tetragonal Ca3ZnN2O (P4/mmm)
functional: PBEsol
remark: doubtful
ε(0): 16.5

orthorhombic Cd2AlNO2 (Cmc2_1)
functional: PBEsol
bulk modulus K: 131 GPa

rhombohedral InGa4P3As2 (R3m), +1.5% [11-20] uniaxial strain, lateral dimensions fixed
functional: MGGAC
calculated lowest direct band-gap energy E_dir: 1.735 eV

orthorhombic ZrTi2C (Cmmm)
functional: r2SCAN
resistivity ρ at 300 K: 30.5 uOhm cm